{"compound": "bare Ru(0001)", "system": "reaction HfCp(NMe2)3 → C11H22HfN3* + H* (by C-H scission; HfCp(NMe2)3 = (cyclopentadienyl)tris(dimethylamido)hafnium) at a full inhibitor layer of iodoethane (bound by EtI → C2H4* + I* + ½ H2; 2.5 per nm²), 1.57 nm² cell", "method": "r2SCAN+rVV10", "remark": "an unconfirmed saddle", "qB(reacting Ru, TS) from Bader charge analysis [e]": 0.04, "qB(reacting C, TS) from Bader charge analysis [e]": 0.66, "qB(reacting H, TS) from Bader charge analysis [e]": -0.23}